According to EAM (force field), Al3Cu10Ni in P3m1, #156 (at a pressure of 16 GPa) has an atomic volume of 11 A^3/atom.

According to LDA (VWN), Cs2KCoF6 in Fm-3m has a magnetic moment per atom of 0.4 μ_B/atom.

According to revTPSS, PdNi7Si8 in Cm (remark: doubtful: it includes the strain energy of another functional's geometry) has a heat of formation of -0.6 eV/atom.

At the r²SCAN+SOC level, Al4CuIr3 in I4/mmm, #139 (I4/mmm-ordered, unlike-pair fraction 42%) shows a mean density of states in a window of roughly ±0.4 eV centred on E_F of 0.248 states/eV per atom.

At the SCAN+rVV10 level, Ru2YBP in Cmcm, #63 shows a heat of formation of -0.8 eV/atom.

According to BLYP, Ca2N2Br in C2/c, #15 has a mean density of states in a window of roughly ±0.2 eV centred on E_F of 0.399 states/eV per atom.

At the r²SCAN+rVV10 level, TaScS4 in P2/m, #10 (remark: doubtful: it includes the strain energy of another functional's geometry) shows a heat of formation of -1.6 eV/atom.

According to DFT (PBEsol), Ca4Sr2SeTe5 in C2/m, #12 ([010] axis strained uniaxially by +2%) (remark: doubtful) has an average electron effective mass of 0.35 m_0.